Computed values

Compound  Space group  lab value  Theory  Remark  Formation energy [eV/atom]
Hf3Zr  Cmmm, no. 65  -  DFT-r2SCAN  -  0.1
Ba2PtSe  P4/mmm  -  DFT-PBEsol  -  -1.3
Mo2NbSb  P4_2/mmc, no. 131  -  PET-MAD-S 1.6 (machine-learned potential)  -  -0.1
TiRu2PtAl2  Cmmm, no. 65  -  PET-OMat-S (machine-learned potential)  -  -0.9
MoNi2  C2/c, no. 15  -  AM05  doubtful: it includes the strain energy of another functional's geometry  -0.1
Cu2HgO3  R-3m  -  RPA@r2SCAN  -  -0.4
HfCoAl5  P4/mmm, no. 123  -  DFT-PBEsol  -  -0.4
CaZr2Pd2  I4/mmm  -  r2SCAN+SOC  -  -0.4
TiMoP2  P-3m1, no. 164  -  DFT-r2SCAN  -  -0.9
LaSrPdAg  Amm2, no. 38  -  DFT-PBEsol  -  -0.4
CuHg2GaTe2S2  P1  -  DFT-r2SCAN  -  -0.4
CuScO2  Pna2_1, no. 33  -  DFT-r2SCAN  -  -2.4
Cs2PtS2  Immm, no. 71  -  DFT-HSE06  -  -1.0
Pb2SiC3  P3m1, no. 156  -  rev-vdW-DF2  doubtful: it includes the strain energy of another functional's geometry  1.1
SbAsO4  I4_1/a, no. 88  -  SevenNet-l3i5 (machine-learned potential)  -  -1.2
Cs2KAg3C6  C2/m, no. 12  -  PET-OMAD-S (machine-learned potential)  -  0.4
HfZrMo4  F-43m, no. 216  -  AM05  -  -0.1
SbGaS3  R3c, no. 161  -  WC  -  -0.4
RbNaLi2Te2  P4mm, no. 99  -  DFT-r2SCAN  -  -1.2
Y2VIr3  R-3m  -  PET-OMat-S (machine-learned potential)  -  -0.8
NaBeAs  P6_3/mmc, no. 194  -  DFT-PBEsol  -  -0.4
Pb2Zn5S5Te2  R3m, no. 160  -  PET-OMat-S (machine-learned potential)  -  -0.5
WMoRh2  P4/mmm  -  DFT-PBEsol  -  -0.2
GaAsO4  I4_1/amd, no. 141  GaAsO4 (P3121): formation enthalpy -240.6 kcal/mol, or -1.739 eV/atom (298 K)  vdW-DF-cx  -  -1.4